First-principles data

formula; space group; method; remark; energy of mixing from LaYGaGe and LaYInGe in the Amm2 structure [meV/atom]
La3Y3InGa2Ge3; C2; SCAN+rVV10; doubtful: it includes the strain energy of another functional's geometry; 5.449